| crystal | system | method | remark | result |
|---|---|---|---|---|
| surface reaction Al(CH3)3F_ads → Al(CH3)2F_ads + CH3_ads over Mo(111) | - | optB88-vdW//rev-vdW-DF2 | this method puts whole depositions too far uphill | ΔE_rxn (species adsorbed separately) -1.46 eV |
| bare Ru(0001) surface | reaction [C2H3O2]* + HfCp(OMe)3 → OMe* + [C2H3O2]Hf(C5H5)(OMe)2* (HfCp(OMe)3 = (cyclopentadienyl)trimethoxohafnium) at a full inhibitor layer of acetic acid (bound by AcOH → C2H3O2* + ½ H2; 7.6 per nm²), less one molecule per cell,, 1.57 nm² cell | rev-vdW-DF2//r2SCAN+rVV10 | not checked against measurements | reaction energy with the products still adsorbed, referenced to the separated reactants 0.20 eV |
| surface reaction C2H5_ads → CH3_ads + CH2_ads over Ni(111) | - | r2SCAN+rVV10//rev-vdW-DF2 | not checked against measurements | ΔE_rxn (species adsorbed separately) 0.05 eV |
| reaction NH* + O* → OH* + N* on Si-terminated ZrSi2(021) (axes c < a < b) | - | rev-vdW-DF2 | not checked against measurements | ΔE_rxn (species adsorbed separately) 0.69 eV |
| surface reaction Ir(CH2CHCH2)(CO)_ads → Ir(CH2CHCH2)_ads + CO_ads over Ir(111) | - | r2SCAN+rVV10//rev-vdW-DF2 | this method puts whole depositions too far uphill | ΔE_rxn (species adsorbed separately) -0.19 eV |
| surface reaction HCl* + O* → OH* + Cl* on the Si-terminated CoSi2(111) surface | - | RPBE//rev-vdW-DF2 | not checked against measurements | ΔE_rxn (species adsorbed separately) -1.12 eV |
| a-SiO2 (4.1 OH/nm²) | reaction [C4H9O3P]H* + MoF6 → [C4H9O3P]MoF5* + HF at a full inhibitor layer of butylphosphonic acid (bound by BuPO3H2 + OH* → PC4H10O3* + H2O; 3.4 per nm²), 1.45 nm² cell | rev-vdW-DF2//r2SCAN+rVV10 | not checked against measurements; one patch of a glass that a learned potential made; the slab has a lower form | reaction energy from the separated reactants to the separated products 0.41 eV |
| reaction Al(CH3CH(CH2)CH3)(dmap)* → Al(CH3CH(CH2)CH3)* + dmap* on Al-terminated θ-CuAl2(001) | dmap: 1-dimethylamino-2-propoxide | rev-vdW-DF2 | this method puts whole depositions too far uphill | ΔE_rxn (species adsorbed separately) 0.27 eV |
| SiH2Br* → SiH2* + Br* on the Si-terminated (10-11) surface of hexagonal MoSi2 | - | RPBE//rev-vdW-DF2 | not checked against measurements; the surface itself rearranges | ΔE_rxn (species adsorbed separately) -0.57 eV |
| bare Cu(111) surface | reaction [C6H6N]* + Ru(EtCp)2 → EtCp* + [C6H6N]Ru(EtCp) (Ru(EtCp)2 = bis(ethylcyclopentadienyl)ruthenium) at a full inhibitor layer of aniline (bound by aniline → C6H6N* + ½ H2; 5.4 per nm²), less one molecule per cell,, 1.48 nm² cell | rev-vdW-DF2//r2SCAN+rVV10 | not checked against measurements; a surface atom is drawn up, over an unknown barrier | reaction energy from the separated reactants to the separated products 3.98 eV |
| Si(001)-2×1 surface with a single subsurface Ge atom beneath the reactive site, otherwise clean | reaction SiH2* → SiH* + H* (decomposition of an adsorbed fragment; the group's H moves to a surface Si atom that is bonded to its site) bridging neighbouring atoms of two dimers in one row (Si and Si), 2.36 nm² cell | RPBE//r2SCAN+rVV10 | not checked against measurements | reaction energy to the product, at the best site found -0.48 eV |
| bare W(110) surface | reaction Mo(NMe2)4 → C8H23MoN4* + H* (by C-H scission; Mo(NMe2)4 = tetrakis(dimethylamido)molybdenum) at a full inhibitor layer of acetylacetone (enol) (bound by Hacac → C5H7O2* + ½ H2; 2.7 per nm²), less one molecule per cell,, 1.48 nm² cell | optB88-vdW//r2SCAN+rVV10 | not checked against measurements | reaction energy with the products still adsorbed, referenced to the separated reactants -1.51 eV |